Simulation summary

Ba2AuO2Br in R-3m by SevenNet-0 (machine-learned potential) → shear modulus (Hill average) 11.14 GPa, Young's modulus (Hill average) 30.82 GPa, elastic constant C11 70.99 GPa, elastic constant C12 36.26 GPa, elastic constant C13 29.11 GPa, elastic constant C33 67.31 GPa
L12 AgCu3 in Pm-3m by LDA → shear modulus (Hill average) 56.27 GPa, Young's modulus (Hill average) 152.5 GPa, elastic constant C11 211.9 GPa, elastic constant C12 157.3 GPa, elastic constant C44 90.91 GPa, Poisson's ratio (Hill average) 0.355
Cd3Zn2S2Te3 in Imm2 by Stillinger-Weber (force field) → shear modulus (Hill average) 19.76 GPa, Young's modulus (Hill average) 52.73 GPa, Poisson's ratio (Hill average) 0.334, longitudinal speed of sound in a polycrystal 3.800 km/s, transverse speed of sound in a polycrystal 1.896 km/s, elastic Debye temperature 209.4 K
In4Ga3AlAs8 in P-4m2 by PET-OMat-S (machine-learned potential) → shear modulus (Hill average) 29.47 GPa, Young's modulus (Hill average) 74.54 GPa, elastic constant C11 98.98 GPa, elastic constant C12 20.43 GPa, elastic constant C13 39.19 GPa, elastic constant C33 80.09 GPa
Ru2CoAl4 in P4/mmm by MACE-MPA-0 (machine-learned potential) → shear modulus (Hill average) 80.64 GPa, Young's modulus (Hill average) 208.4 GPa, elastic constant C11 291.8 GPa, elastic constant C12 88.73 GPa, elastic constant C13 116.1 GPa, elastic constant C33 277.2 GPa
Cs2Ag3I2Br3 in C2/m by SevenNet-0 (machine-learned potential) → shear modulus (Hill average) 3.77 GPa, Young's modulus (Hill average) 9.79 GPa, Poisson's ratio (Hill average) 0.297, longitudinal speed of sound in a polycrystal 1.686 km/s, transverse speed of sound in a polycrystal 0.907 km/s, elastic Debye temperature 88.75 K
Fe3CoPdNi in P4mm by EAM (force field) (remark: doubtful: it relaxed to a cell whose proportions differ from the given one's by over 8%) → shear modulus (Hill average) 54.39 GPa, Young's modulus (Hill average) 146.9 GPa, elastic constant C11 195.1 GPa, elastic constant C12 153.8 GPa, elastic constant C13 150.9 GPa, elastic constant C33 176.7 GPa
CsMoSO6 in P312 by MACE-MPA-0 (machine-learned potential) → shear modulus (Hill average) 15.53 GPa, Young's modulus (Hill average) 41.66 GPa, elastic constant C11 128.2 GPa, elastic constant C12 81.10 GPa, elastic constant C13 20.06 GPa, elastic constant C33 29.94 GPa
Co2Pd2Ni3 in C2/m by EAM (force field) → shear modulus (Hill average) 53.97 GPa, Young's modulus (Hill average) 145.5 GPa, Poisson's ratio (Hill average) 0.348, longitudinal speed of sound in a polycrystal 4.864 km/s, transverse speed of sound in a polycrystal 2.347 km/s, elastic Debye temperature 340.5 K
Mo10CuAgAl4 in I-42m by SevenNet-0 (machine-learned potential) → shear modulus (Hill average) 70.69 GPa, Young's modulus (Hill average) 189.2 GPa, elastic constant C11 295.6 GPa, elastic constant C12 198.2 GPa, elastic constant C13 101.7 GPa, elastic constant C33 362.8 GPa
Ti3In5 in Pmmm by PET-OMat-S (machine-learned potential) → shear modulus (Hill average) 39.05 GPa, Young's modulus (Hill average) 101.1 GPa, Poisson's ratio (Hill average) 0.295, longitudinal speed of sound in a polycrystal 4.283 km/s, transverse speed of sound in a polycrystal 2.311 km/s, elastic Debye temperature 281.2 K
Cd2Zn3Se3Te2 in R3m by Stillinger-Weber (force field) → shear modulus (Hill average) 26.22 GPa, Young's modulus (Hill average) 68.56 GPa, elastic constant C11 101.0 GPa, elastic constant C12 44.33 GPa, elastic constant C13 37.43 GPa, elastic constant C33 94.72 GPa
NpTe in Fm-3m by PET-OMat-S (machine-learned potential) → shear modulus (Hill average) 15.65 GPa, Young's modulus (Hill average) 43.14 GPa, elastic constant C11 151.8 GPa, elastic constant C12 12.86 GPa, elastic constant C44 1.56 GPa, Poisson's ratio (Hill average) 0.379
Fr3HF2 in P-3m1 by PET-MAD-S 1.6+D3(BJ) (machine-learned potential) → shear modulus (Hill average) 10.42 GPa, Young's modulus (Hill average) 27.01 GPa, elastic constant C11 35.16 GPa, elastic constant C12 14.64 GPa, elastic constant C13 15.99 GPa, elastic constant C33 34.76 GPa
SrPdBr6 in R-3 by PBEsol → shear modulus (Hill average) 7.84 GPa, Young's modulus (Hill average) 21.43 GPa, elastic constant C11 38.41 GPa, elastic constant C12 19.78 GPa, elastic constant C13 20.77 GPa
K2NiCl5 in I4mm, on the lattice of Rb2NiCl5 by r2SCAN → shear modulus (Hill average) 3.91 GPa, Young's modulus (Hill average) 10.32 GPa, elastic constant C11 17.91 GPa, elastic constant C12 5.95 GPa, elastic constant C13 6.14 GPa, elastic constant C33 14.15 GPa
NiAs-type niobium(II) sulfide by PET-OMAD-S (machine-learned potential) → shear modulus (Hill average) 102.0 GPa, Young's modulus (Hill average) 256.9 GPa, elastic constant C11 243.9 GPa, elastic constant C12 120.4 GPa, elastic constant C13 142.6 GPa, elastic constant C33 329.0 GPa
Ta2Cr3C2N3 in P3m1 by MACE-MPA-0 (machine-learned potential) → shear modulus (Hill average) 107.7 GPa, Young's modulus (Hill average) 282.6 GPa, elastic constant C11 411.4 GPa, elastic constant C12 172.1 GPa, elastic constant C13 145.7 GPa, elastic constant C33 509.6 GPa
CrPt3 in P6_3/mmc by MACE-MPA-0 (machine-learned potential) → shear modulus (Hill average) 79.73 GPa, Young's modulus (Hill average) 214.0 GPa, elastic constant C11 392.7 GPa, elastic constant C12 178.1 GPa, elastic constant C13 138.7 GPa, elastic constant C33 347.8 GPa
tristrontium diarsenide in Fdd2 by r2SCAN → shear modulus (Hill average) 13.70 GPa, Young's modulus (Hill average) 35.72 GPa, energy relative to the P-3m1 structure 76.24 meV/atom, Poisson's ratio (Hill average) 0.304, longitudinal speed of sound in a polycrystal 3.621 km/s
ordered Si0.5Sn0.5 in P6_3mc by MACE-MPA-0 (machine-learned potential) → shear modulus (Hill average) 26.74 GPa, Young's modulus (Hill average) 70.71 GPa, elastic constant C11 101.1 GPa, elastic constant C12 52.42 GPa, elastic constant C13 42.82 GPa, elastic constant C33 117.7 GPa
Ti2MoCu in Fm-3m by EAM (force field) → shear modulus (Hill average) 48.90 GPa, Young's modulus (Hill average) 129.8 GPa, elastic constant C11 157.9 GPa, elastic constant C12 108.2 GPa, elastic constant C44 76.75 GPa, Poisson's ratio (Hill average) 0.327
Sn5S2SeTe2 in R-3m by PET-MAD-S 1.6 (machine-learned potential) → shear modulus (Hill average) 23.47 GPa, Young's modulus (Hill average) 60.02 GPa, elastic constant C11 75.42 GPa, elastic constant C12 26.97 GPa, elastic constant C13 35.05 GPa, elastic constant C33 62.47 GPa
YNiSi in I4_1md by SevenNet-0 (machine-learned potential) → shear modulus (Hill average) 27.60 GPa, Young's modulus (Hill average) 75.84 GPa, elastic constant C11 123.7 GPa, elastic constant C12 78.61 GPa, elastic constant C13 89.50 GPa, elastic constant C33 144.9 GPa